Q: What does RPBE//rev-vdW-DF2 give for the reaction MoCpN(CO)2* → MoCp(CO)2* + N* on Mo(110) (remark: this method puts whole depositions too far uphill)?
A: The reaction energy with each species adsorbed separately is 0.21 eV.

Q: What does optB88-vdW//rev-vdW-DF2 give for CF₃C(O)O* dissociation to CF₂C(O)O* + F* at the (211) surface of rhodium (remark: not checked against measurements)?
A: The reaction energy with each species adsorbed separately is -0.34 eV.

Q: What does RPBE//rev-vdW-DF2 give for the elementary step Al(CH₃)₃* + TiI₄* → Al(CH₃)₃I* + TiI₃* on Al-terminated Al₃Ti(110) (remark: this method puts whole depositions too far uphill)?
A: The reaction energy with each species adsorbed separately is -0.08 eV.

Q: What does r²SCAN+rVV10//rev-vdW-DF2 give for the reaction CH3NCH* → CH3NC* + H* on Mo/N-terminated β-Mo2N(001) (remark: not checked against measurements)?
A: The reaction energy with each species adsorbed separately is 0.07 eV.

Task: estimate the r²SCAN+rVV10 result for the reaction Ru(EtCp)(NC4H4) → Ru(EtCp)* + NC4H4* (Ru(EtCp)(NC4H4) = (ethylcyclopentadienyl)(pyrrolyl)ruthenium) at a full inhibitor layer of bis(dimethylamino)dimethylsilane (bound by SiMe2(NMe2)2 → SiC6H17N2* + ½ H2; 1.9 per nm²) on clean Ru(0001) surface (1.57 nm² surface unit cell) (remark: not checked against measurements; the inhibitors move aside, over an unknown barrier).
Answer: final-state energy with products adsorbed, relative to reactants at infinite separation -0.85 eV

Task: estimate the ωB97M-V//r²SCAN+rVV10 result for the reaction MeSH → SMe* + H* (by S-H scission, opening one of the surface's Si-N bonds; MeSH = methanethiol) on a-Si₃N₄ with an areal density of 4.3 per nm² for NH₂ and 4.3 per nm² for NH (1.16 nm² surface unit cell) (remark: not checked against measurements; its edge-sharing tetrahedra may be unusually reactive; one patch of a glass that a learned potential made; the slab has a lower form).
Answer: final-state energy with products adsorbed, relative to reactants at infinite separation -0.45 eV

Q: What does r²SCAN+rVV10//rev-vdW-DF2 give for IrF₆* + Si* -> IrF₅* + SiF* on Ir (211) (remark: this method puts whole depositions too far uphill)?
A: The reaction energy with each species adsorbed separately is -3.13 eV.

Task: estimate the rev-vdW-DF2//r²SCAN+rVV10 result for the reaction PH3(g) → PH2* + H* (dissociative adsorption) at the two atoms of one dimer (bare Ge and bare Ge) on clean Si(001)-2×1 (2.36 nm² cell) (remark: not checked against measurements).
Answer: E_rxn (product vs. separated reactants) -1.34 eV

Q: What does optB88-vdW//rev-vdW-DF2 give for SiCl₃OH* dissociation to SiCl₃* + OH* over the Ru/Si-terminated CsCl-type RuSi(110) slab (remark: not checked against measurements)?
A: The reaction energy with each species adsorbed separately is -0.53 eV.

Task: estimate the HSE06-D3(BJ)//r²SCAN+rVV10 result for the reaction [CH3O3S]* + MoCl5 → Cl* + [CH3O3S]MoCl4 at a full inhibitor layer of methanesulfonic acid (bound by MeSO3H + OH* → CH3SO3* + H2O; 3.4 per nm²), less one molecule per cell, on amorphous SiO₂ with 4.1 OH/nm² (1.45 nm² surface unit cell) (remark: not checked against measurements; one patch of a glass that a learned potential made; the slab has a lower form).
Answer: final-state energy with products adsorbed, relative to reactants at infinite separation -0.30 eV and reaction energy to the fully separated products, referenced to the separated reactants 0.42 eV

Task: estimate the RPBE//rev-vdW-DF2 result for CH₃CCH* dissociation to CH₃CC* + H* at the (0001) surface of cobalt (remark: not checked against measurements).
Answer: reaction energy with each species adsorbed separately 0.27 eV

Task: estimate the rev-vdW-DF2//r²SCAN+rVV10 result for the reaction MeSH → SMe* + H* (by S-H scission; MeSH = methanethiol) on amorphous Al₂O₃ with 7.2 OH/nm² (1.11 nm² surface unit cell) (remark: not checked against measurements; one patch of a glass that a learned potential made; the slab has a lower form).
Answer: final-state energy with products adsorbed, relative to reactants at infinite separation -0.37 eV

Q: What does r²SCAN+rVV10 give for the reaction Ti-O + NH3 → Ti-NH2 + H-O of one molecule with one Ti-O bond in amorphous TiO2 (at one 1.92 Å bond picked for a low transition state, with the attacked Ti bonded to 5 O, and the leaving O to 3 Ti at angles of 105° and 114° to the bond) (remark: this method missed its lab check on reaction energies; a learned potential made the glass; other bonds change too; the search is unsure in glasses with a metal; the attacked bond doesn't fully break)?
A: The product-state energy with the free molecule plus empty glass as the zero of energy (negative = more stable) is 0.05 eV.

Q: What does PBE0-D3(BJ) on r²SCAN+rVV10 geometries give for the reaction Si-H + HF → Si-F + H2 of one molecule with one Si-H bond in Si₅₂N₅₆H₁₆ model of Si-rich a-SiN:H with 13% hydrogen content (lowest identified by screening such bonds) (remark: the same calculation in r2SCAN+rVV10 missed its lab check on reaction energies; the glass is a bond-switching model)?
A: The energy change on reaction (starting from the free gas and the empty glass, by-product lost to the gas phase, negative if energetically favoured) is -1.38 eV.

Q: What does rev-vdW-DF2 give for scission of CH₃CH₂CHC* into CH₃CHCHC* and H* on γ-TiAl(110) terminated by Al (remark: not checked against measurements)?
A: The reaction energy with each species adsorbed separately is -0.13 eV.

Task: estimate the RPBE//r²SCAN+rVV10 result for the reaction CF3C2H4SH → C3H4F3S* + H* (by S-H scission, on the surface's metal atoms) on pristine TiN(100) (1.16 nm² surface unit cell) (remark: not checked against measurements).
Answer: final-state energy with products adsorbed, relative to reactants at infinite separation 0.11 eV